Computed values

Ba2ZrTiO6 (space group Fm-3m), under uniaxial strain of -1.5% in the [110] direction | rev-vdW-DF2 | calculated minimum direct band gap 2.367 eV
PbS2 (space group I4/mcm), +0.5% biaxial strain in the (100) plane | SevenNet-l3i5 (machine-learned potential) | E_strain 0.194 meV per atom | mean in-plane stress (negative in compression) 0.253 GPa